Calculated properties

cubic Pd6Zn2B(111) surface (space group No. 225) (thickness t = 4.6 Å) was studied in WC (remark: doubtful: it includes the strain energy of another functional's geometry), where its surface energy γ equals 1.7 J/m^2.

The (010) surface plane of monoclinic Fe2P2O7 (iron(II) pyrophosphate) (space group No. 12) (thickness t = 11.9 Å) was studied in r2SCAN+rVV10 (remark: doubtful: the cells may differ in a second way, such as a distortion that only some of them made, so their differences needn't come from the stated change), where its surface energy γ equals 0.6 J/m^2.